Within PBE+D3(BJ), a nanosheet of In₂Ga₂SSe₃ (Cm, no. 8) (layer count 1) is found to have an electron effective mass of 0.17 m_0.
A nanosheet of In₃GaSe₃S (Pm, no. 6) (2L) was studied in PBE+D3(BJ), where its electron effective mass equals 0.17 m_0.
Within PBE+D3(BJ), a nanosheet of InGaO₂ (R3m, no. 160) (2L) (remark: doubtful: the gap is so narrow that the bands may be inverted) is found to have an electron effective mass of 0.42 m_0.
Sr₆N₂BiSb (Fm3̄m, no. 225) was studied in PBE (remark: doubtful: the gap is so narrow that the bands may be inverted), where its electron effective mass equals 0.18 m_0.
A nanosheet of 2H-tungsten disulfide (P6₃/mmc, no. 194) (layer count 1) was studied in LDA (VWN), where its electron effective mass equals 0.31 m_0.
Li₆La₂C₂SeS (Cm, no. 8) was studied in AM05 (remark: doubtful), where its electron effective mass equals 3.12 m_0.
MgZnCd₂O₄ (Cmc2₁, no. 36) was studied in r2SCAN, where its electron effective mass equals 0.20 m_0.
In₂GaAlN₄ (Cm, no. 8) was studied in PBE+SOC, where its electron effective mass equals 0.11 m_0.
Ta2NbN5 (Cmc21) was studied in PBE, where its electron effective mass equals 0.41 m_0.
Within PBEsol, MgSiO₃ (magnesium metasilicate) (C2/m, no. 12) is found to have an electron effective mass of 0.39 m_0.
Within r2SCAN, SnSiO₄ (I4₁md, no. 109) is found to have an electron effective mass of 0.30 m_0.
Within PBEsol, InGa₂Al₃P₃As₃ (Cm, no. 8) is found to have an electron effective mass of 0.11 m_0.
Within PBE, a sheet of NbMoReS6 (Cm) (2 layers) is found to have an electron effective mass of 0.69 m_0.
Within LDA, Mg₃Zn₄CdS₈ (Pm, no. 6) is found to have an electron effective mass of 0.19 m_0.
Within PBEsol, a nanosheet of PbSe (lead selenide) is found to have an electron effective mass of 0.11 m_0.
Ga4PAs2Sb (Pmm2) was studied in PBE, where its electron effective mass equals 0.04 m_0.
Within LDA, a nanosheet of 4H-cadmium iodide (2L) is found to have an electron effective mass of 0.41 m_0.
tetragonal strontium hafnate was studied in PBE, where its electron effective mass equals 0.59 m_0.
LiAgTaNbO₆ (R3, no. 146) was studied in WC, where its electron effective mass equals 1.33 m_0.
YLu₃O₆ (Cm, no. 8) was studied in r2SCAN, where its electron effective mass equals 0.45 m_0.
Within r2SCAN, ZrPtS₂Se₂ (Pm, no. 6) (remark: doubtful) is found to have an electron effective mass of 0.49 m_0.
CsRbCl2 (P4/mmm) was studied in r2SCAN, where its electron effective mass equals 0.42 m_0.
BaPbSr₂Sn₄O₁₂ (I4/mmm, no. 139) was studied in r2SCAN, where its electron effective mass equals 0.24 m_0.
Cd₃WN₄ (Pmn2₁, no. 31) was studied in LDA, where its electron effective mass equals 0.76 m_0.
Li5Cl3Br2 (R-3m) was studied in LDA, where its electron effective mass equals 0.49 m_0.
Within r2SCAN+D3(BJ), a sheet of InBr3 (C2/m) (1 layer) (remark: doubtful) is found to have an electron effective mass of 0.68 m_0.
RbKTc₂O₈ (I4̄, no. 82) was studied in revPBE, where its electron effective mass equals 3.01 m_0.
A nanosheet of Bi₃SbSeTe₅ (Cm, no. 8) (2L) was studied in optB88-vdW, where its electron effective mass equals 0.10 m_0.
A nanosheet of PbC₂O₄ (lead oxalate) (P1̄, no. 2) (layer count 1) was studied in rev-vdW-DF2, where its electron effective mass equals 2.19 m_0.
Within r2SCAN+D3(BJ), Be₂Br₃Cl (Cm, no. 8) is found to have an electron effective mass of 0.56 m_0.
Within PBE, AlNbO4 (Cmmm) is found to have an electron effective mass of 0.87 m_0.
Within GLLB-SC, Cd₃F₂Br₄ (I4/mmm, no. 139) is found to have an electron effective mass of 0.31 m_0.